Simulation summary

tetragonal Al<sub>4</sub>CaIrSi<sub>2</sub> (P4/mmm) by HISS+SOC → volume 17.8 Å³ per atom